Computed values

formula & symmetry & method & remark & calculated minimum vertical band gap [eV] \\
\hline
lead(IV) oxide & I41/amd & r2SCAN & doubtful: the gap is so narrow that the bands may be crossed or inverted & 0.498 \\